Computed values

crystal & symmetry & case & theory & result \\
\hline
triclinic Zr$_{4}$HfSc$_{7}$Ca$_{4}$AsS$_{23}$ & P1 & - & r2SCAN+rVV10 & energy above competing phases 20 meV/atom \\
trigonal Al$_{2}$ScSiSe$_{4}$ & P$\bar{3}$m1 & start: r²SCAN & GW (G0W0 from r2SCAN) & computed band gap 2.18 eV \\